tetragonal In2 Te4 Zn1 (space group P-42m) / r²SCAN+rVV10 / energy above hull: 0.0 meV/atom / cohesive energy: 2.90 eV/atom / density: 5.71 g/cm³ / formation energy with spin-orbit coupling: -0.463 eV/atom; vs measured: In2 Te4 Zn1 (thiogallate, I-4): density = 5.82 g/cm³
monoclinic O9 Ti4 Tl2 (space group C2/m) / DFT-r2SCAN / distance to the next valence band: 0.08 eV